amorphous In2O3, reaction In-O + H2S → In-SH + H-O of one molecule with one In-O bond, at one 2.14 Å bond picked as typical, with the attacked In bonded to 6 O, and the leaving O to 3 In at angles of 100° and 118° to the bond, in the product
functional: r²SCAN+rVV10
remark: a learned potential made the glass; other bonds change too; the molecule falls apart with no barrier; the attacked bond doesn't fully break
In–O distance (attacked atom to leaving atom): 2.31 angstrom
distance of the molecule's sulfur atom from the attacked indium atom: 2.45 angstrom
distance d(S–H) between the molecule's S and the H being transferred: 3.02 angstrom
distance between the leaving-group oxygen and the transferring hydrogen: 0.97 angstrom